Calculated properties

formula	symmetry	method	enthalpy of mixing ΔH_mix with respect to pure Im-3m tungsten and Im-3m tantalum [meV/atom]	Poisson's ratio (Voigt–Reuss–Hill average)	polycrystalline longitudinal sound velocity [km s⁻¹]	transverse wave speed cT in a polycrystalline solid [km s⁻¹]	Debye temperature derived from elastic moduli [K]
cubic TaW₇	Im-3m, no. 229	PET-OMAD-S (machine-learned potential)	-37.15	0.324	4.731	2.416	320.5